DFT-LDA gives a (101) slab of tetragonal tungsten silicide (I4/mmm) (6.0 Å film) (remark: doubtful: it includes the strain energy of another functional's geometry) a surface energy of 2.6 J/m².

r²SCAN gives Co-site Pt in C15 Co2Ta (1 in 16) a density of states within about 0.4 eV of the Fermi level of 1.104 states/eV per atom, a spin polarisation near the Fermi level of -6.18 %, a net spin moment of the cell of 26.14 μB and a largest spin moment on one atom of 1.787 μB.